First-principles data

crystal, space group, system, theory, remark, result
WTiO4, I-4m2, -, PBEsol, doubtful: a reported test of magnetic order or of stability may not show what is said of it, density of electronic states g(E) within roughly 0.4 eV on either side of the Fermi level 0.317 states/eV per atom
rock salt InAs, -, "Pt_In, 1 of 16 replaced", rMS-RPBEl, -, density of electronic states g(E) within roughly 0.4 eV on either side of the Fermi level 0.488 states/eV per atom
Ir8AgPtCu2, Imm2, -, HSE06, -, density of electronic states g(E) within roughly 0.4 eV on either side of the Fermi level 0.803 states/eV per atom; ΔH_mix relative to Ir4AgCu (Amm2) and Ir4PtCu (Amm2) 2.050 meV/atom
Mg8Bi, I4/mmm, "V_Mg^× (next to 2 Bi and 10 Mg), 72 atoms/cell", HSE06, doubtful, density of electronic states g(E) within roughly 0.4 eV on either side of the Fermi level 0.349 states/eV per atom